With r2SCAN, we obtain for AgZn$_3$ (#194) a formation energy of -0.03 eV per atom. With AMSET in r2SCAN with spin-orbit coupling, we obtain for tetragonal SnHgLi$_2$Te$_4$ (I-42m) a Seebeck coefficient with 10¹⁹ electrons per cm³ at 300 K by AMSET of -178 μV/K. With r2SCAN+rVV10, from the Fermi surface, we obtain for Pt$_3$SbTe$_2$ (#164) a mean plasma frequency of 5.44 eV. Calculations on NaGaCr$_2$O$_8$ (#12) with HSE06 yield a theoretical band gap of 3.61 eV.